Simulation summary

* CuFeI4 (space group Cm), -4.5% biaxial strain in the (001) plane: DFT-LDA DOS within ~0.2 eV of E_F 1.067 states/eV per atom, spin polarization ratio near the Fermi energy -32.59 %, highest spin magnetic moment among all atomic sites 3.184 μ_B
* Al1 Mo3 (space group #166): optB88-vdW DOS within ~0.2 eV of E_F 0.830 states/eV per atom, mean magnitude of the group velocity on the Fermi surface 4.400 10⁵ m/s
* N2 Pt1 Ti1 (space group #166): DFT (PBE) DOS within ~0.2 eV of E_F 0.621 states/eV per atom, mean magnitude of the group velocity on the Fermi surface 3.853 10⁵ m/s
* Ba1 Co1 Ni1 O5 Sr1 (space group #47), 8 GPa: DFT (PBE) DOS within ~0.2 eV of E_F 0.733 states/eV per atom, spin polarization ratio near the Fermi energy -86.32 %, highest spin magnetic moment among all atomic sites 2.229 μ_B